First-principles data

PBEsol predicts that Zr2VNi4Si4 (Imm2) has a formation energy per atom of -0.8 eV atom⁻¹. r²SCAN predicts that the barium potassium bismuth telluride BaKBiTe3 (No. 11) has a formation energy per atom of -1.2 eV atom⁻¹. r2SCAN+rVV10 gives PbInIO6 (No. 149) a formation energy per atom of -1.2 eV atom⁻¹. r2SCAN-L predicts that the scandium palladium antimonide Sc2PdSb3 (No. 115) has a formation energy per atom of -0.6 eV atom⁻¹. MS0 gives Pb3Cu3Se5Te (No. 156) (remark: doubtful: it includes the strain energy of another functional's geometry) a formation energy per atom of -0.1 eV atom⁻¹. r2SCAN+D3(BJ) predicts that TiPt2Se3Te3 (P31m) has a formation energy per atom of -0.6 eV atom⁻¹. r²SCAN gives In2B3As3Sb2 (No. 44) a formation energy per atom of 0.2 eV atom⁻¹. HSE06 predicts that Hg3Pb3S2Se4 (No. 164) has a formation energy per atom of -0.3 eV atom⁻¹. MACE-MPA-0+D3(BJ) (machine-learned potential) predicts that SrScAgTe3 (C2/m) has a formation energy per atom of -1.1 eV atom⁻¹. PBEsol predicts that the Y-U-Bi compound YUBi2 (No. 123) has a formation energy per atom of -0.3 eV atom⁻¹. HSE06 predicts that Nb2Co3Mo (R-3m) has a formation energy per atom of 0.3 eV atom⁻¹. r²SCAN gives the iridium aluminum oxide IrAlO4 (No. 59) a formation energy per atom of -1.9 eV atom⁻¹.